At the DD-r²SCAN level, the Ge–Mg complex (Ge_Si–Mg_Si) in 4H-SiC (at the h site of Si and the k site of Si, spin moment 2 μB in charge state 0 and 1 μB in charge state -1) (remark: the pair isn't bound at some charges; such values missed their lab check) shows an emission FWHM at 0 K for electron capture in charge state 0 of 0.37 eV.
According to DD-r²SCAN, Fe on the Zr site in monoclinic ZrO2 (total magnetic moment 5 μB for q = -1 and 4 μB for q = -2) (remark: the host also self-traps holes; such values missed their lab check) has an emission FWHM at 0 K for hole capture in charge state -2 of 0.56 eV.